r2SCAN+rVV10 gives a film of cubic TaIr3(100) on tetragonal Ba2ZrO4(001) a shortest nearest-neighbor distance across the interface of 2.03 angstrom and a potential step due to the interface dipole of 4.82 eV. r2SCAN+rVV10 gives I4/mcm Mo5Si3(101) on R-3 ZnPdF6(01-12) a shortest nearest-neighbor distance across the interface of 1.64 angstrom and a potential step due to the interface dipole of -3.34 eV. r2SCAN+rVV10 gives a film of C49 ZrSi2(001) on tetragonal SnO2(101) a shortest nearest-neighbor distance across the interface of 1.72 angstrom and a potential step due to the interface dipole of -1.48 eV. r2SCAN+rVV10 gives Pm-3m YPd3(110) on P63mc InN(11-20) a shortest nearest-neighbor distance across the interface of 2.09 angstrom and a potential step due to the interface dipole of -0.31 eV.